{"compound": "GaAl2P3", "space_group": "C222, No. 21", "method": "GGA-PBEsol", "volume [Å³/atom]": 20.4}
{"compound": "Nb4Co7Cu", "space_group": "P2/m, No. 10", "method": "GGA-PBEsol", "calculated energy gap [eV]": 0.00}
{"compound": "InGaAl2O6", "space_group": "Cm, No. 8", "system": "+3% biaxial strain in the (100) plane", "method": "HSE06@PBE", "calculated direct band gap [eV]": 4.493}
{"compound": "inverse perovskite rubidium auride oxide", "method": "GGA-PBEsol", "speed of sound (longitudinal, polycrystalline) [km s⁻¹]": 2.602, "polycrystalline transverse sound velocity [km s⁻¹]": 1.473, "Debye temperature derived from elastic moduli [K]": 152.4}
{"compound": "tin dioxide", "space_group": "P4_2/mnm, No. 136", "system": "on the lattice of RuO2", "method": "SevenNet-0 (machine-learned potential)", "remark": "without LO-TO splitting", "ω_max(Γ) [cm-1]": 896, "measured": "unstrained SnO2 (rutile, P42/mnm): highest zone-centre phonon 776 cm⁻¹ (B2g Raman)"}
{"compound": "ordered Ge0.75Si0.25", "space_group": "P3m1, No. 156", "method": "PBEsol0", "calculated direct band gap [eV]": 1.314}
{"compound": "MnCuAl2", "space_group": "P4/mmm", "method": "PW91", "electronic DOS in a window of about ±0.2 eV centered on the Fermi energy [states/eV per atom]": 0.414, "mean Fermi speed [10⁵ m/s]": 4.582, "DOS spin polarization near EF [%]": -4.40, "maximum site-projected spin moment [Bohr magnetons]": 2.184}
{"compound": "LiRhAl2", "space_group": "Fm-3m, No. 225", "system": "on the lattice of LiRhGa2", "method": "GGA-PBE", "electronic DOS in a window of about ±0.2 eV centered on the Fermi energy [states/eV per atom]": 0.379, "mean Fermi speed [10⁵ m/s]": 8.003, "unscreened plasma energy averaged over polarisation directions [eV]": 7.004, "orientation-averaged ρλ product [10⁻¹⁶ Ω m²]": 8.603}
{"compound": "Ag2Cu2Al3", "space_group": "I4mm", "method": "WC", "remark": "doubtful: it includes the strain energy of another functional's geometry", "E_form [eV/atom]": -0.11}
{"compound": "Al2NP", "space_group": "Amm2, No. 38", "method": "r2SCAN+D3(BJ)", "electronic DOS in a window of about ±0.4 eV centered on the Fermi energy [states/eV per atom]": 0.025}
{"compound": "BaSrHfZrO6", "space_group": "P4_2/m, No. 84", "system": "on the lattice of BaSrZrTiO6", "method": "HSE06 hybrid DFT", "calculated energy gap [eV]": 5.42}
{"compound": "ordered WS1.5Se0.5", "system": "two-dimensional (2D) nanosheet, +1.5% uniaxial strain along a shortest lattice vector", "method": "PET-OMat-S (machine-learned potential)", "strain energy Es [meV atom⁻¹]": 2.482, "uniaxial stress (tension positive) [N/m]": 1.748}
{"compound": "ordered Zr0.5Ti0.5S2", "space_group": "P-4m2, No. 115", "method": "GGA-PBE", "theoretical density [g/cm³]": 3.774, "nearest-neighbor distance averaged over all atoms [Å]": 2.490, "length of lattice vector a [Å]": 4.321, "lattice parameter c [Å]": 6.301, "⟨dNN⟩ (S site, 2-fold coordination) [Å]": 2.490}
{"compound": "Ge3Si2C", "space_group": "P3m1, No. 156", "method": "GGA-PBE", "length of lattice vector a [Å]": 3.753, "lattice parameter c [Å]": 9.288, "theoretical density [g/cm³]": 4.193, "nearest-neighbor distance averaged over all atoms [Å]": 2.215, "shortest Ge nearest-neighbour distance [Å]": 2.007, "longest Ge–neighbour distance in the first coordination sphere [Å]": 2.444}
{"compound": "BaPbHf2O6", "space_group": "P4/mmm, No. 123", "system": "at 5 GPa", "method": "revPBE", "calculated energy gap [eV]": 3.39}
{"compound": "Hf2ZrTiO8", "space_group": "I-42m", "system": "-2% uniaxial strain along [110]", "method": "r2SCAN meta-GGA", "length of lattice vector a [Å]": 5.012, "lattice parameter c [Å]": 10.41, "theoretical density [g/cm³]": 7.931, "nearest-neighbor distance averaged over all atoms [Å]": 1.970, "shortest Ti nearest-neighbour distance [Å]": 1.843, "longest Ti–neighbour distance in the first coordination sphere [Å]": 1.882}